Simulation summary

compound & space group & case & method & result \\
\hline
tetragonal PbSiSn$_8$ & No. 82 & - & LDA & lowest optical phonon at the zone centre (negative if imaginary) 50.84 cm⁻¹ \\
rhombohedral ordered Cd$_{0.5}$Hg$_{0.5}$Se$_{0.25}$Te$_{0.75}$ & No. 160 & - & r2SCAN & lowest optical phonon at the zone centre (negative if imaginary) 17.92 cm⁻¹; mean lattice thermal conductivity at 300 K 1.102 W/(m K); lattice thermal conductivity across the c axis at 300 K 1.270 W/(m K); mean lattice thermal conductivity at 300 K with a single isotope of each element 1.107 W/(m K) \\
orthorhombic AsIrTe & No. 31 & -2% biaxial strain in the (100) plane & r2SCAN & lowest optical phonon at the zone centre (negative if imaginary) 101.2 cm⁻¹ \\
hexagonal Al$_3$CuHf$_3$Si$_2$ & No. 189 & - & PBEsol & lowest optical phonon at the zone centre (negative if imaginary) 99.82 cm⁻¹ \\